{"formula": "SrScMgPt2", "sg": "I-4m2", "xc": "r2SCAN", "plasma frequency [eV]": 3.77, "rms Fermi velocity [×10⁵ m/s]": 5.57, "resistivity times mean free path [×10⁻¹⁶ Ω m²]": 20.5, "lowest plasma frequency [eV]": 3.31, "highest plasma frequency [eV]": 4.56, "resistivity times mean free path along best axis [×10⁻¹⁶ Ω m²]": 14.7}
{"formula": "Mg7Al13", "sg": "P-3m1", "xc": "r2SCAN", "plasma frequency [eV]": 5.37, "rms Fermi velocity [×10⁵ m/s]": 7.69, "resistivity times mean free path [×10⁻¹⁶ Ω m²]": 14.1, "lowest plasma frequency [eV]": 4.70, "highest plasma frequency [eV]": 5.68, "resistivity times mean free path along best axis [×10⁻¹⁶ Ω m²]": 12.8}
{"formula": "CaAg2Ga2", "sg": "I4/mmm", "xc": "r2SCAN", "plasma frequency [eV]": 6.42, "rms Fermi velocity [×10⁵ m/s]": 8.28, "resistivity times mean free path [×10⁻¹⁶ Ω m²]": 10.4, "lowest plasma frequency [eV]": 6.08, "highest plasma frequency [eV]": 7.05, "resistivity times mean free path along best axis [×10⁻¹⁶ Ω m²]": 9.82}
{"formula": "SrCoPdAl5", "sg": "Imm2", "xc": "r2SCAN", "plasma frequency [eV]": 4.37, "rms Fermi velocity [×10⁵ m/s]": 5.37, "resistivity times mean free path [×10⁻¹⁶ Ω m²]": 14.4, "lowest plasma frequency [eV]": 3.55, "highest plasma frequency [eV]": 5.11, "resistivity times mean free path along best axis [×10⁻¹⁶ Ω m²]": 10.8}
{"formula": "Cs2KCr2Br7", "sg": "I4/mmm", "xc": "r²SCAN+U+rVV10", "plasma frequency [eV]": 1.58, "rms Fermi velocity [×10⁵ m/s]": 4.33, "resistivity times mean free path [×10⁻¹⁶ Ω m²]": 107, "lowest plasma frequency [eV]": 0.18, "highest plasma frequency [eV]": 1.93, "resistivity times mean free path along best axis [×10⁻¹⁶ Ω m²]": 72.0}
{"formula": "BaCu2P4", "sg": "Fddd", "xc": "r2SCAN", "plasma frequency [eV]": 1.46, "rms Fermi velocity [×10⁵ m/s]": 3.97, "resistivity times mean free path [×10⁻¹⁶ Ω m²]": 97.1, "lowest plasma frequency [eV]": 1.37, "highest plasma frequency [eV]": 1.56, "resistivity times mean free path along best axis [×10⁻¹⁶ Ω m²]": 91.7}
{"formula": "RuIrGa2", "sg": "Fm-3m", "xc": "r2SCAN", "plasma frequency [eV]": 6.75, "rms Fermi velocity [×10⁵ m/s]": 10.1, "resistivity times mean free path [×10⁻¹⁶ Ω m²]": 10.9}
{"formula": "MgGa4", "sg": "Imma", "xc": "r2SCAN", "plasma frequency [eV]": 8.78, "rms Fermi velocity [×10⁵ m/s]": 12.1, "resistivity times mean free path [×10⁻¹⁶ Ω m²]": 8.10, "lowest plasma frequency [eV]": 8.68, "highest plasma frequency [eV]": 8.88, "resistivity times mean free path along best axis [×10⁻¹⁶ Ω m²]": 7.87}
{"formula": "Sr3PdAl3Si2", "sg": "P-62m", "xc": "r2SCAN", "plasma frequency [eV]": 2.89, "rms Fermi velocity [×10⁵ m/s]": 4.34, "resistivity times mean free path [×10⁻¹⁶ Ω m²]": 29.0, "lowest plasma frequency [eV]": 1.85, "highest plasma frequency [eV]": 3.29, "resistivity times mean free path along best axis [×10⁻¹⁶ Ω m²]": 22.8}
{"formula": "LaMg2Ni2", "sg": "C2/m", "xc": "r2SCAN", "plasma frequency [eV]": 3.92, "rms Fermi velocity [×10⁵ m/s]": 4.49, "resistivity times mean free path [×10⁻¹⁶ Ω m²]": 15.2, "lowest plasma frequency [eV]": 3.37, "highest plasma frequency [eV]": 4.31, "resistivity times mean free path along best axis [×10⁻¹⁶ Ω m²]": 13.2}
{"formula": "Co2GaGe2", "sg": "P-3m1", "xc": "r2SCAN", "plasma frequency [eV]": 3.97, "rms Fermi velocity [×10⁵ m/s]": 5.24, "resistivity times mean free path [×10⁻¹⁶ Ω m²]": 16.7, "lowest plasma frequency [eV]": 2.98, "highest plasma frequency [eV]": 4.38, "resistivity times mean free path along best axis [×10⁻¹⁶ Ω m²]": 13.7}
{"formula": "Ag2SnSbS4", "sg": "Pmn21", "xc": "r²SCAN+rVV10", "plasma frequency [eV]": 3.29, "rms Fermi velocity [×10⁵ m/s]": 4.48, "resistivity times mean free path [×10⁻¹⁶ Ω m²]": 21.7, "lowest plasma frequency [eV]": 2.95, "highest plasma frequency [eV]": 3.71, "resistivity times mean free path along best axis [×10⁻¹⁶ Ω m²]": 18.7}
{"formula": "Mg2Pd5ZnB2", "sg": "P4/mbm", "xc": "r2SCAN", "plasma frequency [eV]": 4.25, "rms Fermi velocity [×10⁵ m/s]": 4.66, "resistivity times mean free path [×10⁻¹⁶ Ω m²]": 14.9, "lowest plasma frequency [eV]": 3.61, "highest plasma frequency [eV]": 5.31, "resistivity times mean free path along best axis [×10⁻¹⁶ Ω m²]": 10.0}
{"formula": "La2Pd4In3", "sg": "Cmce", "xc": "r2SCAN", "plasma frequency [eV]": 2.86, "rms Fermi velocity [×10⁵ m/s]": 3.24, "resistivity times mean free path [×10⁻¹⁶ Ω m²]": 21.3, "lowest plasma frequency [eV]": 2.61, "highest plasma frequency [eV]": 3.15, "resistivity times mean free path along best axis [×10⁻¹⁶ Ω m²]": 18.0}
{"formula": "MgMn6GaGe5", "sg": "Cm", "xc": "r2SCAN", "plasma frequency [eV]": 1.84, "rms Fermi velocity [×10⁵ m/s]": 2.47, "resistivity times mean free path [×10⁻¹⁶ Ω m²]": 38.8, "lowest plasma frequency [eV]": 1.63, "highest plasma frequency [eV]": 2.17, "resistivity times mean free path along best axis [×10⁻¹⁶ Ω m²]": 28.3}
{"formula": "InGa8", "sg": "I4/mmm", "xc": "r2SCAN", "plasma frequency [eV]": 10.61, "rms Fermi velocity [×10⁵ m/s]": 15.3, "resistivity times mean free path [×10⁻¹⁶ Ω m²]": 6.97, "lowest plasma frequency [eV]": 10.23, "highest plasma frequency [eV]": 11.33, "resistivity times mean free path along best axis [×10⁻¹⁶ Ω m²]": 6.15}
{"formula": "SrLa2B18", "sg": "P4/mmm", "xc": "r2SCAN", "plasma frequency [eV]": 4.43, "rms Fermi velocity [×10⁵ m/s]": 9.16, "resistivity times mean free path [×10⁻¹⁶ Ω m²]": 23.1, "lowest plasma frequency [eV]": 3.60, "highest plasma frequency [eV]": 4.80, "resistivity times mean free path along best axis [×10⁻¹⁶ Ω m²]": 19.9}
{"formula": "ZrV2B4", "sg": "Immm", "xc": "r2SCAN", "plasma frequency [eV]": 3.10, "rms Fermi velocity [×10⁵ m/s]": 4.39, "resistivity times mean free path [×10⁻¹⁶ Ω m²]": 24.0, "lowest plasma frequency [eV]": 2.88, "highest plasma frequency [eV]": 3.41, "resistivity times mean free path along best axis [×10⁻¹⁶ Ω m²]": 19.4}
{"formula": "Au5Zn4Ga", "sg": "P4/mmm", "xc": "r2SCAN", "plasma frequency [eV]": 8.03, "rms Fermi velocity [×10⁵ m/s]": 12.9, "resistivity times mean free path [×10⁻¹⁶ Ω m²]": 10.3, "lowest plasma frequency [eV]": 7.79, "highest plasma frequency [eV]": 8.15, "resistivity times mean free path along best axis [×10⁻¹⁶ Ω m²]": 9.99}
{"formula": "Sr2Ca3Ga5Si5", "sg": "P-6m2", "xc": "r2SCAN", "plasma frequency [eV]": 3.40, "rms Fermi velocity [×10⁵ m/s]": 5.01, "resistivity times mean free path [×10⁻¹⁶ Ω m²]": 22.1, "lowest plasma frequency [eV]": 2.43, "highest plasma frequency [eV]": 3.80, "resistivity times mean free path along best axis [×10⁻¹⁶ Ω m²]": 18.1}
{"formula": "Ni12Sn3Te", "sg": "P4/mmm", "xc": "r2SCAN", "plasma frequency [eV]": 2.41, "rms Fermi velocity [×10⁵ m/s]": 2.54, "resistivity times mean free path [×10⁻¹⁶ Ω m²]": 22.8, "lowest plasma frequency [eV]": 1.50, "highest plasma frequency [eV]": 2.76, "resistivity times mean free path along best axis [×10⁻¹⁶ Ω m²]": 17.2}
{"formula": "Ag4Au4In3", "sg": "Immm", "xc": "r2SCAN", "plasma frequency [eV]": 7.21, "rms Fermi velocity [×10⁵ m/s]": 11.1, "resistivity times mean free path [×10⁻¹⁶ Ω m²]": 11.1, "lowest plasma frequency [eV]": 6.37, "highest plasma frequency [eV]": 7.65, "resistivity times mean free path along best axis [×10⁻¹⁶ Ω m²]": 9.87}
{"formula": "Sc4BiP2", "sg": "Cmcm", "xc": "r2SCAN", "plasma frequency [eV]": 2.20, "rms Fermi velocity [×10⁵ m/s]": 2.56, "resistivity times mean free path [×10⁻¹⁶ Ω m²]": 27.8, "lowest plasma frequency [eV]": 1.17, "highest plasma frequency [eV]": 2.66, "resistivity times mean free path along best axis [×10⁻¹⁶ Ω m²]": 19.0}
{"formula": "Sr2PdAg2", "sg": "C2/m", "xc": "r2SCAN", "plasma frequency [eV]": 3.46, "rms Fermi velocity [×10⁵ m/s]": 5.60, "resistivity times mean free path [×10⁻¹⁶ Ω m²]": 24.8, "lowest plasma frequency [eV]": 3.08, "highest plasma frequency [eV]": 4.04, "resistivity times mean free path along best axis [×10⁻¹⁶ Ω m²]": 19.6}
{"formula": "Pd6AuGe", "sg": "P4/mmm", "xc": "r2SCAN", "plasma frequency [eV]": 4.54, "rms Fermi velocity [×10⁵ m/s]": 4.08, "resistivity times mean free path [×10⁻¹⁶ Ω m²]": 10.9, "lowest plasma frequency [eV]": 4.45, "highest plasma frequency [eV]": 4.72, "resistivity times mean free path along best axis [×10⁻¹⁶ Ω m²]": 9.90}
{"formula": "Ca2MnPd9", "sg": "P4/mmm", "xc": "r2SCAN", "plasma frequency [eV]": 3.99, "rms Fermi velocity [×10⁵ m/s]": 3.64, "resistivity times mean free path [×10⁻¹⁶ Ω m²]": 14.1, "lowest plasma frequency [eV]": 3.43, "highest plasma frequency [eV]": 4.24, "resistivity times mean free path along best axis [×10⁻¹⁶ Ω m²]": 12.7}
{"formula": "SrHfPt2", "sg": "P4/mmm", "xc": "r2SCAN", "plasma frequency [eV]": 4.88, "rms Fermi velocity [×10⁵ m/s]": 6.35, "resistivity times mean free path [×10⁻¹⁶ Ω m²]": 14.1, "lowest plasma frequency [eV]": 3.95, "highest plasma frequency [eV]": 5.29, "resistivity times mean free path along best axis [×10⁻¹⁶ Ω m²]": 13.2}
{"formula": "La2Rh3CuAs4", "sg": "P-4m2", "xc": "r2SCAN", "plasma frequency [eV]": 3.78, "rms Fermi velocity [×10⁵ m/s]": 4.92, "resistivity times mean free path [×10⁻¹⁶ Ω m²]": 17.9, "lowest plasma frequency [eV]": 2.07, "highest plasma frequency [eV]": 4.39, "resistivity times mean free path along best axis [×10⁻¹⁶ Ω m²]": 13.4}
{"formula": "Hf2ZrTiN", "sg": "P4/mmm", "xc": "r2SCAN", "plasma frequency [eV]": 2.84, "rms Fermi velocity [×10⁵ m/s]": 3.07, "resistivity times mean free path [×10⁻¹⁶ Ω m²]": 19.6, "lowest plasma frequency [eV]": 2.83, "highest plasma frequency [eV]": 2.84, "resistivity times mean free path along best axis [×10⁻¹⁶ Ω m²]": 19.4}
{"formula": "YPt2Al3", "sg": "P6/mmm", "xc": "r2SCAN", "plasma frequency [eV]": 4.28, "rms Fermi velocity [×10⁵ m/s]": 6.07, "resistivity times mean free path [×10⁻¹⁶ Ω m²]": 17.8, "lowest plasma frequency [eV]": 3.64, "highest plasma frequency [eV]": 5.34, "resistivity times mean free path along best axis [×10⁻¹⁶ Ω m²]": 13.0}
{"formula": "Nb4Co2C", "sg": "Fd-3m", "xc": "r2SCAN", "plasma frequency [eV]": 1.85, "rms Fermi velocity [×10⁵ m/s]": 1.60, "resistivity times mean free path [×10⁻¹⁶ Ω m²]": 26.6, "spin polarisation of current [%]": 32}
{"formula": "Ca2Ag3Ge2", "sg": "C2/m", "xc": "r2SCAN", "plasma frequency [eV]": 3.41, "rms Fermi velocity [×10⁵ m/s]": 5.81, "resistivity times mean free path [×10⁻¹⁶ Ω m²]": 26.7, "lowest plasma frequency [eV]": 2.30, "highest plasma frequency [eV]": 3.87, "resistivity times mean free path along best axis [×10⁻¹⁶ Ω m²]": 20.5}